Formula & Symmetry & Theory & Mixing energy relative to PtS and PtSe in the P42/m structure [meV per atom] \\
\hline
Pt$_8$SeS$_7$ & P1 & GFN1-xTB (tight binding) & 1.172 \\